DFT results

The Al_C defect in diamond (carbon) (q = +1, 2 unpaired spins) was studied in DFT (PBEsol) (remark: rough, as its spin state depends on the k-points), where its distance from Al to C (the nearest C) equals 1.76 Å, its stretching force constant between Al and C (the nearest C) equals 28.7 eV/Å², its distance from Al to C (the 2nd to 4th nearest C) equals 1.81 Å and its stretching force constant between Al and C (the 2nd to 4th nearest C) equals 19.9 eV/Å².